Calculated properties

near-interface O vacancy with 2 N substituted for 2 O beside it, for amorphous HfO2 on amorphous In2O3, 2.0 Å into the a-HfO2 from interface 1 by TASK (remark: one site in one model; shallow levels aren't counted; a nearby site is lower; a lower state of another sort isn't counted; includes a wider rearrangement of the stack) -> q(E_F = E_VBM), a-In2O3 4 e, stable charge state with the Fermi level at the conduction band minimum of a-In2O3 0.00 e